Q: What does RPA@r2SCAN give for CsLaSTe [R3m]?
A: The formation energy per atom is -1.90 eV per atom.

Task: estimate the DFT (r2SCAN) result for tetragonal SnCa$_2$GeO$_6$ [I4/m].
Answer: formation energy per atom -2.48 eV per atom

Task: estimate the hybrid DFT (HSE06) result for orthorhombic SnCu$_2$S$_2$Te [Imm2].
Answer: formation energy per atom -0.36 eV per atom

Task: estimate the AM05 result for monoclinic Ba$_2$SnTe$_3$ (barium tin telluride) [C2/c] (remark: doubtful: it includes the strain energy of another functional's geometry).
Answer: formation energy per atom -1.32 eV per atom